Calculated properties

PBE+D3(BJ) gives ZrTiS4 [P-3m1] an a-axis length of 3.508 Å, a lattice parameter c of 11.22 Å, a mass per unit volume of 3.712 g cm⁻³ and an average nearest-neighbor distance ⟨d_NN⟩ of 2.488 Å.

r²SCAN gives Si3As3N [P6_3/m] an a-axis length of 9.255 Å, a lattice parameter c of 3.830 Å, a mass per unit volume of 3.776 g cm⁻³, an average nearest-neighbor distance ⟨d_NN⟩ of 2.010 Å, a shortest As nearest-neighbour distance of 2.359 Å and a longest As bond length in the first coordination shell of 2.381 Å.